Crystal, Space group, Case, Functional, Remark, Result
TaWMo3N5, P3m1, -, HSE06, -, density of states within about 0.4 eV of the Fermi level 0.395 states/eV per atom
Nb2Ba3LiO9, P-3m1, "Vac_Ba[0] (site 1 of 2), 45-atom cell", r2SCAN, -, density of states within about 0.4 eV of the Fermi level 0.731 states/eV per atom
AuCuSn2, P-3m1, -, r²SCAN+SOC, -, density of states within about 0.4 eV of the Fermi level 0.316 states/eV per atom
Co2CaSi2N, I4/mmm, "B_N, 1 in 5", LDA, -, density of states within about 0.4 eV of the Fermi level 0.439 states/eV per atom
CuPdSr2As2, P-6m2, "Ca_Sr, 1 in 8", OFR2, doubtful, density of states within about 0.4 eV of the Fermi level 0.273 states/eV per atom
Ir6Zr2B, P4/mmm, "Sc_Zr, 1 in 8", r²SCAN+SOC, -, density of states within about 0.4 eV of the Fermi level 0.376 states/eV per atom
Sn3ZrSe8, P-1, -, rVV10, -, density of states within about 0.4 eV of the Fermi level 0.341 states/eV per atom
Ga4AuSr2Ge3, P-4m2, "Sr_i[0], 40-atom cell", HSE06, -, density of states within about 0.4 eV of the Fermi level 0.259 states/eV per atom
RhRuSr2Si2, P-4m2, "B_i[0], 24-atom cell", r2SCAN, -, density of states within about 0.4 eV of the Fermi level 0.415 states/eV per atom
Hg4SrBa, F-43m, -, HSE06, -, density of states within about 0.4 eV of the Fermi level 0.613 states/eV per atom
D88 Ti5Si3, -, "Sb_Si, 1 in 18", HISS, -, density of states within about 0.4 eV of the Fermi level 0.389 states/eV per atom
VWRhPt, Pmmm, -, r2SCAN, -, density of states within about 0.4 eV of the Fermi level 0.588 states/eV per atom
PtRhSr6, P-31c, "Vac_Rh[0], 32-atom cell", HSE06, -, density of states within about 0.4 eV of the Fermi level 0.564 states/eV per atom
Nb2TiPtS8, P3m1, "O_i[0], 36-atom cell", r²SCAN+D3(BJ), -, density of states within about 0.4 eV of the Fermi level 0.355 states/eV per atom
MoW2TaSe8, Cm, "Se_W[0] (site 2 of 2), 24-atom cell", HSE06+D3(BJ), -, density of states within about 0.4 eV of the Fermi level 0.140 states/eV per atom
SnRh2Cr, P4/mmm, "Pt_Rh, 1 in 16", WC, -, density of states within about 0.4 eV of the Fermi level 0.706 states/eV per atom; spin polarisation near the Fermi level 51.98 %; net spin moment of the cell 28.8 μB; largest spin moment on one atom 3.143 μB
Zr2AuAl2, C2/m, "Ag substituting for Au, 1 in 6", PBEsol, -, density of states within about 0.4 eV of the Fermi level 0.630 states/eV per atom
AuSr6N, C2/m, -, r2SCAN, -, density of states within about 0.4 eV of the Fermi level 0.722 states/eV per atom
L12 MnNi3, Pm-3m, "Be substituting for Mn, 1 in 8", r2SCAN, -, density of states within about 0.4 eV of the Fermi level 0.659 states/eV per atom; spin polarisation near the Fermi level -30.26 %; net spin moment of the cell 39.76 μB; largest spin moment on one atom 3.638 μB
SrYGa4, I-4m2, "La substituting for Sr, 1 in 5", r2SCAN, -, density of states within about 0.4 eV of the Fermi level 0.509 states/eV per atom
Al2Rh4FeMg, P4/mmm, "Mg_Al[0] (site 2 of 2), 32-atom cell", HSE06, -, density of states within about 0.4 eV of the Fermi level 0.185 states/eV per atom; spin polarisation near the Fermi level -7.23 %; net spin moment of the cell 18.44 μB; largest spin moment on one atom 3.679 μB
In6AuPd5, P2/m, "C_i[0], 24-atom cell", PBEsol, -, density of states within about 0.4 eV of the Fermi level 0.287 states/eV per atom
Zn2Au2Pd, R-3m, "Au_Zn[0], 35-atom cell", HSE06, -, density of states within about 0.4 eV of the Fermi level 0.195 states/eV per atom
ZnCa2SrN, Pmmm, -, PBEsol, -, density of states within about 0.4 eV of the Fermi level 0.703 states/eV per atom
AgLa4Mg3, P4/mmm, "Hg_Ag, 1 in 4", HSE06, -, density of states within about 0.4 eV of the Fermi level 0.849 states/eV per atom
CuLuO3, R-3c, -, r2SCAN, -, density of states within about 0.4 eV of the Fermi level 0.259 states/eV per atom
T′-CuLa2O4, -, "Si_Cu, 1 in 5", HSE06, -, density of states within about 0.4 eV of the Fermi level 0.058 states/eV per atom
Zr3Ni4Si3Ge, Imm2, -, SG4, -, density of states within about 0.4 eV of the Fermi level 0.411 states/eV per atom; energy of mixing from Zr3Ni4Ge4 and Zr3Ni4Si4 in the Immm structure -11.74 meV/atom
MgYSn2, P4/mmm, "neutral Mg vacancy, 32-atom cell", HSE06, -, density of states within about 0.4 eV of the Fermi level 0.420 states/eV per atom
Ti3Nb2C5, C2/m, "Nb_Ti[0] (site 1 of 2), 30-atom cell", PBEsol, -, density of states within about 0.4 eV of the Fermi level 0.301 states/eV per atom
Sn2AlLa9, P4/mmm, "As_Sn, 1 in 4", PBEsol, -, density of states within about 0.4 eV of the Fermi level 1.156 states/eV per atom
CuRh3, I4/mmm, -, optB88-vdW, -, density of states within about 0.4 eV of the Fermi level 1.458 states/eV per atom